## BaZrP2 (R-3m)
OFR2 results
volume: 24.3 Å³/atom

## AuCuAl₂O₄ (P-6m2), on the lattice of AuCuGa2O4
LDA+U results
calculated smallest direct gap: 2.119 eV

## Sb₂InGaS₆ (R3)
r2SCAN results
hole mass (harmonic mean over directions): 0.670 m_e
highest zone-centre vibration of the computed cell: 333.4 cm⁻¹

## Sc₂HfN₃ (P-3m1)
PET-OMat-S (machine-learned potential) results
volume: 11.6 Å³/atom

## LaAuMgSb₂ (P3m1)
r2SCAN results
volume: 30.0 Å³/atom

## TiIrCoAl (F-43m), at 12 GPa
MS-PBEl results
net magnetic moment: 0.25 μB/atom

## MoIr2Cu (P4/mmm)
PBEsol results
elastic constant C13: 227.9 GPa
elastic constant C33: 360.2 GPa
elastic constant C44: 168.1 GPa
Drude plasma energy (mean over directions): 7.366 eV
Drude plasma energy (in the basal plane): 7.807 eV
Drude plasma energy (along c): 6.393 eV

## ZrPt₂S₂Te₄ (P3m1), at 0.5 GPa
optPBE-vdW results
density of states within about 0.2 eV of the Fermi level: 0.457 states/eV per atom

## B19 VPt (Pmma), +0.8% uniaxial strain along [010]
PBEsol results
calculated band gap: 0.00 eV

## K₂I₃Br (C2/m)
HSE06 results
remark: doubtful
hole mass (harmonic mean over directions): 1.072 m_e

## NaAgSeTe2 (C2/c)
vdW-DF3-opt2 results
remark: doubtful: it includes the strain energy of another functional's geometry
formation energy: -0.23 eV/atom

## PbSi₆C₂Ge₅ (R3m)
PBEsol results
volume: 19.2 Å³/atom

## Mg₂Si₂PSbAs₂ (C2), +3% biaxial strain in the (001) plane
r2SCAN results
remark: doubtful
mean electronic relative permittivity: 9.451
long-wavelength refractive index (mean over directions): 3.074

## SrAg2S2 (I41/amd)
PBEsol results
mean electron effective mass: 0.23 m_e

## InGa₂AsSb₂ (P3m1)
HSE06 results
density of states within about 0.2 eV of the Fermi level: 0.043 states/eV per atom

## Ag2InGaSeTe3 (P1), at 6 GPa
HSE06 results
calculated band gap: 1.42 eV

## Ga₄P₂AsSb (I-4)
PET-OMAD-S (machine-learned potential) results
remark: without LO-TO splitting
highest zone-center phonon frequency: 355 cm-1

## SnSi3C2Ge2 (Pmm2)
PBEsol results
calculated band gap: 0.00 eV

## TiFeIrZn (F-43m)
r2SCAN results
remark: doubtful
density of states within about 0.2 eV of the Fermi level: 0.919 states/eV per atom
mean Fermi velocity: 2.711 10⁵ m/s
spin polarisation near the Fermi level: -44.72 %
largest spin moment on one atom: 2.542 μB

## CdY₃C (Pm-3m)
r2SCAN results
remark: doubtful: the average over energy may be far from the value at the Fermi level itself, and can even change the other way
density of states within about 0.2 eV of the Fermi level: 1.313 states/eV per atom

## Cu₃Au₂Sn (C2/m)
r2SCAN results
density of states within about 0.2 eV of the Fermi level: 0.283 states/eV per atom

## NiCu (Pm-3m), on the lattice of PdCu
HSE06 results
density of states within about 0.2 eV of the Fermi level: 0.687 states/eV per atom
spin polarisation near the Fermi level: -64.28 %
largest spin moment on one atom: 0.975 μB

## LiNaMoSe₄ (I-4)
LDA results
remark: doubtful: it relaxed to a cell whose proportions differ from the given one's by over 8%; without LO-TO splitting
highest zone-center phonon frequency: 366 cm-1

## ZrPt2Ge3 (Pm)
r2SCAN results
density: 10.06 g/cm³
mean distance to the nearest neighbour: 2.496 Å
lattice constant b: 4.103 Å
mean distance from the Zr site to its 7 nearest neighbours: 2.888 Å